Computed values

| Formula | Space group | Theory | Remark | Mixing energy relative to Pb₂SeTe and Pb₂STe in the R-3m structure [meV per atom] |
|---|---|---|---|---|
| Pb₈Se₃STe₄ | R-3m, rhombohedral | PW91 | doubtful: it includes the strain energy of another functional's geometry | 1.953 |